[DFT-r2SCAN] Mg diffusion along the coincidence-site-lattice interface between Cu(111) and N-terminated WC-structured TaN(0001), domain-matched at 4:3 surface unit cells, 30° twist, TaN carrying strains of -0.6% and -0.6% (remark: this method missed its lab check; an idealized interface): migration barrier of the pair of substitutional Mg and a vacancy on Cu sites (along [-101]) = 0.73 eV, migration barrier of the pair of substitutional Mg and a vacancy on Cu sites (along [1-21]) = 0.73 eV